Simulation summary

Within a learned potential (on structures that it relaxed and DFT didn't), NaBaSnTaO6 (space group P4/nmm, tetragonal) (ion: Cu, by: interstitial, directions: 1) is found to have a MLFF-predicted migration energy Em of Cu_i along the easiest route of 3.52 eV.
Within HSE06, Ac5Mg2AlSi2N10 (space group P2_1/m, monoclinic) is found to have a theoretical min. direct gap of 1.96 eV and a theoretical Eg (with SOC) of 1.69 eV.
Li11Mg2Ga5Al6O24 (space group C2/m, monoclinic) was studied in r²SCAN0, where its V/N equals 8 Å3/atom.
The (100) surface plane of Li4MoO5 (space group C2/c, monoclinic) was studied in r²SCAN+U, where its surface formation energy equals 0.7 J/m².
CuReO4 (space group P-1, triclinic) was studied in r²SCAN+U+rVV10, where its magnetic moment per atom equals 0.0 Bohr magnetons per atom.
Within r²SCAN, Ba(O2)4 (space group I4/m) is found to have a formation energy from the elements of -0.6 eV per atom.
Ti14V8SiCH3Se42 (space group R3, rhombohedral) was studied in r²SCAN+rVV10, where its density equals 4.82 g/cm3, its E_compound − E_competing phases equals 46 meV per atom, its energy of cohesion equals 4.57 eV per atom and its total density of states (TDOS) at EF equals 0.36 per eV per atom.
Within r²SCAN, ordered Ba0.5Ca0.5O2 (space group P2_1/c, monoclinic) is found to have a V/N of 15 Å3/atom.
SrAl2Si3S10 (space group P4/mcc) was studied in r²SCAN, where its magnetic moment per atom equals 0.0 Bohr magnetons per atom.
Mn(OH)F (space group P-3m1) was studied in r²SCAN+U+rVV10, where its interlayer sliding barrier equals 11.63 meV Å⁻² and its interlayer slip barrier (harder-to-shear interface if there are two) equals 13.38 meV Å⁻².
Within r²SCAN, HfFe (space group Pm-3m, cubic) is found to have a bulk modulus K of 157 GPa.
Within HSE06, as a correction to r²SCAN+rVV10, the (100) surface of Ba3SrTe4 (space group Pm-3m) is found to have a HSE06 ionisation potential (IP) of 4.74 eV and a HSE06 electron affinity of the most stable surface of 2.52 eV.
CuIn4SbF20 (space group P-1, triclinic) was studied in HSE06+D3, where its V/N equals 15 Å3/atom.
InGa2F9 (space group P-3c1, trigonal) was studied in r²SCAN, where its formation energy from the elements equals -2.9 eV per atom.
Ga16BiAs15 (space group I-43m) was studied in HSE06, where its theoretical electronic band gap equals 1.1 eV.
Within r²SCAN, the (111) surface of YPdCu4 (space group F-43m) is found to have a surface formation energy of 1.5 J/m².
Al6C5 (space group C2/m, monoclinic) was studied in r²SCAN, where its theoretical electronic band gap equals 0.7 eV.
Within r²SCAN, Ni2PtAl2Ge (space group P4/mmm, tetragonal) is found to have a magnetic moment per atom of 0.0 Bohr magnetons per atom.
When Rb2Si4O9 (phase not stated) is measured, the formation enthalpy is -1030 kcal/mol, or -2.978 eV/atom (298 K). Within MS2, Rb2Si4O9 (space group P-1, triclinic) is found to have a formation energy from the elements of -2.7 eV per atom.
CaGd2Mg2Si3O12 (space group I41/acd) was studied in HSE06, where its theoretical electronic band gap equals 5.6 eV.
Within r²SCAN+U+rVV10, the (001) surface plane of NaNi2ScO6 (space group C2/m, monoclinic) (NSP calculation) (remark: may be polar) is found to have a surface formation energy of 0.9 J/m².
WTeSe (space group P6_3mc, hexagonal) was studied in r²SCAN, where its high-frequency dielectric constant ε∞ (r2SCAN) equals 13.26.
Within r²SCAN, Th3HfO8 (space group P2_1/c, monoclinic) is found to have a V/N of 14 Å3/atom.
Lu2ZnSe4 (space group P6_3mc, hexagonal) was studied in r²SCAN, where its V/N equals 26 Å3/atom.